DFT results

## monoclinic Mg$_3$Zn$_3$S$_2$Se$_2$Te$_2$ (C2, monoclinic)
PBEsol results
remark: doubtful
hole mass (harmonic mean over directions): 0.359 m_e

## monoclinic Ag$_2$HfBr$_5$Cl (Cm, monoclinic)
r²SCAN+rVV10 results
remark: doubtful
hole mass (harmonic mean over directions): 1.667 m_e

## monoclinic Ca$_2$WS$_5$ (C2, monoclinic)
TASK results
hole mass (harmonic mean over directions): 1.344 m_e

## cubic ordered Mg$_{0.5}$Zn$_{0.5}$KF$_3$ (Fm-3m, cubic)
optB86b-vdW results
remark: doubtful
hole mass (harmonic mean over directions): 4.679 m_e

## cubic KBaSb (F-43m, cubic)
TASK results
remark: doubtful
hole mass (harmonic mean over directions): 1.390 m_e

## rhombohedral Ca$_2$BN$_2$H (R-3m, rhombohedral)
PBEsol results
remark: doubtful
hole mass (harmonic mean over directions): 6.146 m_e

## La2YLuO6 (P21/c)
PBEsol results
remark: doubtful
hole mass (harmonic mean over directions): 1.050 m_e

## Se2PtS6 (C2/m)
rVV10 results
remark: doubtful
hole mass (harmonic mean over directions): 1.003 m_e

## triclinic ordered Mg$_{0.2}$Zn$_{0.8}$Te$_{0.6}$Se$_{0.4}$ (P1, triclinic)
r²SCAN results
hole mass (harmonic mean over directions): 0.330 m_e
highest zone-centre vibration of the computed cell: 285.9 cm⁻¹
energy of mixing from MgZn4Se5 and MgZn4Te5 in the I-4 structure: 21.60 meV/atom

## orthorhombic Al$_2$BAs$_2$Sb (Imm2, orthorhombic)
r²SCAN-L results
hole mass (harmonic mean over directions): 0.237 m_e

## orthorhombic Ga$_2$SSe$_2$ (Imm2, orthorhombic)
TASK results
hole mass (harmonic mean over directions): 1.183 m_e

## tetragonal BaHfPb$_2$O$_6$ (P4mm, tetragonal)
mBJ results
remark: doubtful
hole mass (harmonic mean over directions): 0.674 m_e

## monoclinic CaAs$_2$N$_4$ (Cc, monoclinic)
PBEsol results
remark: doubtful
hole mass (harmonic mean over directions): 1.331 m_e

## monoclinic sodium antimonite (NaSbO$_2$) (C2/c, monoclinic)
PBEsol+D3(BJ) results
hole mass (harmonic mean over directions): 0.909 m_e

## tetragonal Sr$_2$CaBN$_3$ (P4/mmm, tetragonal)
PBEsol results
remark: doubtful
hole mass (harmonic mean over directions): 0.620 m_e

## rhombohedral HfPt$_2$S$_6$ (R-3, rhombohedral)
rev-vdW-DF2 results
hole mass (harmonic mean over directions): 1.267 m_e
shear modulus (Hill average): 21.43 GPa
Young's modulus (Hill average): 54.54 GPa
elastic constant C11: 121.9 GPa
elastic constant C12: 42.29 GPa

## CaHgBr2 (R-3m)
r²SCAN results
hole mass (harmonic mean over directions): 1.423 m_e

## SrPb3O4 (Pm)
rVV10 results
remark: doubtful
hole mass (harmonic mean over directions): 0.674 m_e

## triclinic SnZrSiGeO$_7$ (P1, triclinic)
PBEsol results
hole mass (harmonic mean over directions): 1.879 m_e
shear modulus (Hill average): 53.09 GPa
Young's modulus (Hill average): 135.7 GPa
Poisson's ratio (Hill average): 0.278
longitudinal speed of sound in a polycrystal: 5.980 km/s

## SiMoO5 (C2/c)
PBEsol results
hole mass (harmonic mean over directions): 3.393 m_e
shear modulus (Hill average): 49.50 GPa
Young's modulus (Hill average): 121.1 GPa
highest zone-centre vibration of the computed cell: 1047 cm⁻¹
Poisson's ratio (Hill average): 0.224
longitudinal speed of sound in a polycrystal: 6.053 km/s

## BaPtSO6 (P312)
PBEsol results
hole mass (harmonic mean over directions): 3.415 m_e
shear modulus (Hill average): 46.53 GPa
Young's modulus (Hill average): 123.7 GPa
elastic constant C11: 236.5 GPa
elastic constant C12: 129.6 GPa

## monoclinic Li$_2$MgSnSe$_4$ (P2/m, monoclinic)
HLE16 results
remark: doubtful
hole mass (harmonic mean over directions): 0.851 m_e

## PbCd3TeSSe2 (No. 8)
r²SCAN results
hole mass (harmonic mean over directions): 0.762 m_e

## CsKH2I4 (I422)
M11-L results
remark: doubtful
hole mass (harmonic mean over directions): 1.188 m_e